Calculated properties

Compound & System & Theory & ΔE$_{ZPE}$ of adsorption into the pre-reaction state [eV] & Zero-point energy correction to the reaction energy relative to the separated reactants [eV] \\
\hline
F/Si(100)-(2×1) with F-Si-Si-F dimers & etch step F2(g) → F (on a further Si and a further Si) + F (on the site's own Si), with the surface's Si-Si parted (the first reaction of F2 near the Si-Si dimer bond of (*Si)2(*SiF)SiF; biaxially strained by +2%), A$_{cell}$ = 1.23 nm² & r2SCAN+rVV10 & 0.02 & 0.05 \\